Calculated properties

* ZrSiC2 in R3m: HSE06@PBE computed electronic band gap 1.83 eV
* zinc-blende SnGe: PET-OMat-S (machine-learned potential) modulus of rigidity (Hill average) 26.83 GPa, VRH-averaged elastic modulus E 66.67 GPa, second-order elastic constant C11 67.00 GPa, second-order elastic constant C12 31.19 GPa, second-order elastic constant C44 35.20 GPa
* CaPd₂Ge₂ in No. 139, substitutional bismuth on the germanium site (Bi_Ge), at a (001) biaxial strain of -1.5% (ordered structure's axes), site fraction 1/10: r2SCAN near-Fermi-level density of states (DOS, window half-width ≈ 0.4 eV) 0.481 states/eV per atom
* thallium(I) oxide in No. 166, atomically thin sheet, 1-layer slab: r2SCAN ionization potential (IP) 5.02 eV
* Mg₄SSe₃ in No. 160, substitutional antimony on the selenium site (Sb_Se) (site 1 of 3), site fraction 1/12: LDA cell length a 4.106 Å, c 40.98 Å, ⟨dNN⟩ (dopant site, 4-fold coordination) 2.720 Å, relative change in volume per atom 1.713 %
* tetragonal tin monoxide, atomically thin sheet, thickness of 4 layers: LDA cleaving energy 0.56 J m⁻²
* CSi3 in P3m1: r2SCAN+rVV10 near-Fermi-level density of states (DOS, window half-width ≈ 0.2 eV) 0.185 states/eV per atom, mean Fermi speed 4.751 10⁵ m/s
* wurtzite SiGe in P63mc, (11-20) surface, 3.9 Å film, hydrogen-capped: PBEsol EA 2.62 eV
* CaYPS in No. 47, neutral missing sulfur atom (v_S), -1.6% biaxial epitaxial strain on (100) (ordered-phase indexing), 32-atom simulation cell: PBEsol average outward displacement of the defect's nearest neighbors 0.048 Å, maximum displacement of a host atom from its unrelaxed position 0.096 Å
* InAu₂BiSb₂ in No. 160: PET-OMat-S (machine-learned potential) bulk modulus B0 60 GPa
* In₃P₂Sb in No. 156, neutral antisite phosphorus on the indium sublattice (P_In) (next to 4 P), supercell of 24 atoms: PBEsol average outward displacement of the defect's nearest neighbors -0.216 Å, maximum displacement of a host atom from its unrelaxed position 0.323 Å
* HfZrNbN3 in P3m1, (11-20) surface, 6.3 Å film: PBEsol near-Fermi-level density of states (DOS, window half-width ≈ 0.2 eV) 0.530 states/eV per atom
* InAlAsSb in No. 156, neutral antisite antimony on the indium sublattice (Sb_In), 36-atom supercell, referenced to the pure elements: MACE-MPA-0 (machine-learned potential) formation energy 1.19 eV
* Mn₂CuSn in No. 40, (100)-oriented surface, 4.3 Å thick film: LDA work function Φ 4.51 eV
* Pb₄S₂SeTe in No. 160, neutral antisite selenium on the tellurium sublattice (Se_Te), supercell of 32 atoms: PBE average outward displacement of the defect's nearest neighbors -0.088 Å, maximum displacement of a host atom from its unrelaxed position 0.124 Å
* rock-salt VC in Fm-3m, Ti substituting for V, 1 in 16: PET-OMat-S (machine-learned potential) ΔE_sub -0.78 eV
* HfIr3, (111) film, about 9 Å thick: PBEsol work function Φ 4.91 eV
* thallium monoselenide in No. 194, (10-10)-oriented surface, 17.9 Å thick film: PBE specific surface energy 0.11 J m⁻²
* lutetium fluoride in No. 164, (11-20)-oriented surface, 7.7 Å thick film: HSE06 ionization potential (IP) 10.39 eV
* Ga₂Al₃As₄Sb in No. 160, (11-20)-oriented surface, 8.3 Å thick film: PBE+D3(BJ) (remark: doubtful: it includes the strain energy of another functional's geometry) specific surface energy 0.80 J m⁻²
* Cd2Zn3S3Se2 in R3m: MACE-MPA-0+D3(BJ) (machine-learned potential) lowest Γ-point phonon frequency excluding acoustic modes (imaginary reported as negative) 26.88 cm⁻¹
* WMoS₃Se in No. 156, neutral antisite selenium on the sulfur sublattice (Se_S) (site 3 of 3), supercell of 24 atoms: PBE0@PBE computed widest DOS gap near the Fermi level EF 2.032 eV, computed HOMO-LUMO energy gap ΔEHL 2.032 eV
* Al₃P₂As in No. 156, substitutional selenium on the phosphorus site (Se_P) (site 4 of 4), site fraction 1/16: LAK (remark: doubtful: it includes the strain energy of another functional's geometry) ΔE_sub 1.29 eV
* Ge4TeSe3, sheet: HSE06 (remark: doubtful: it includes the strain energy of another functional's geometry) alloy formation energy referenced to the corresponding GeSe and GeTe sheets 6.352 meV per atom